According to LDA, the (110) face of GaSb-I (d<sub>slab</sub> = 13.0 Å) has a surface energy of 0.65 J m⁻². At the PET-MAD-S 1.6 (machine-learned potential) level, the (001) face of villiaumite (NaF) (d<sub>slab</sub> = 6.8 Å) shows a surface energy of 0.38 J m⁻². At the r²SCAN level, the (100) surface of α-cristobalite GeO2 in P41212 (9.9 Å film) (remark: doubtful: it includes the strain energy of another functional's geometry) shows a surface energy of 0.54 J m⁻². At the revPBE level, the (010) face of orthorhombic AlMo<sub>3</sub> in Immm, No. 71 (d<sub>slab</sub> = 4.4 Å) (remark: doubtful: it includes the strain energy of another functional's geometry) shows a surface energy of 2.23 J m⁻². At the PET-OMAD-S (machine-learned potential) level, the (11-20) face of rhombohedral GeSb<sub>2</sub>Se<sub>2</sub>Te<sub>2</sub> in R-3m, No. 166 (d<sub>slab</sub> = 8.5 Å) shows a surface energy of 0.30 J m⁻². At the r²SCAN level, the (100) face of orthorhombic ordered AlSe<sub>0.5</sub>S<sub>0.5</sub> in Pmn2<sub>1</sub>, No. 31 (d<sub>slab</sub> = 7.5 Å) (remark: doubtful: it includes the strain energy of another functional's geometry) shows a surface energy of 0.65 J m⁻². According to vdW-DF2, the (100) surface of beta-Ga2O3 in C2/m (17.9 Å film) (remark: doubtful: it includes the strain energy of another functional's geometry) has a surface energy of 0.48 J m⁻². According to PET-OMat-S (machine-learned potential), the (110) surface of Cr3MnGaAl in P4mm (6.1 Å film) has a surface energy of 2.00 J m⁻².